First-principles data

Compound	Space group	System	Theory	Result
4H-SiC	-	Al<sub>Si</sub>-Mg<sub>Si</sub> associate, 4H polytype, charge 0, spin 3/2, on the hexagonal site of Si and the quasi-cubic site of Si, about Cs symmetry, nucleus: C with 2 Si at 1.83 Å, 1 Al at 1.96 Å and 1 Mg at 2.10 Å, with the most spin	HSE06	isotropic ¹³C hyperfine coupling a 12.0 MHz; axial ¹³C hyperfine coupling b (A∥ = a + 2b) 16.3 MHz; net spin on the atom (in its Voronoi cell) 0.554 electrons; net s spin on the atom (in its PAW sphere) 0.015 electrons; net p spin on the atom (in its PAW sphere) 0.298 electrons
cubic diamond (C)	-	S<sub>C</sub>-C<sub>i</sub> associate, charge +1, spin 1/2, about C1 symmetry, nucleus: C with 3 C at 1.43 to 1.53 Å and 1 S at 1.65 Å, 2.19 Å from the atom with the most spin	PBEsol on HSE06 geometries	isotropic ¹³C hyperfine coupling a 58.1 MHz; axial ¹³C hyperfine coupling b (A∥ = a + 2b) 4.55 MHz; net spin on the atom (in its Voronoi cell) 0.038 electrons
monoclinic HfO2	P21/c	C on O's site next to Sc on Hf's site, charge +2, spin 1/2, on the O site with 3 Hf at a mean 2.08 Å, about C1 symmetry, nucleus: C with 2 O at 1.37 to 1.42 Å, 2 Hf at 2.29 to 2.44 Å and 1 Sc at 2.65 Å, part of the defect and with the most spin	PBEsol on HSE06 geometries	isotropic ¹³C hyperfine coupling a 61.6 MHz; axial ¹³C hyperfine coupling b (A∥ = a + 2b) 51.7 MHz; net spin on the atom (in its Voronoi cell) 0.481 electrons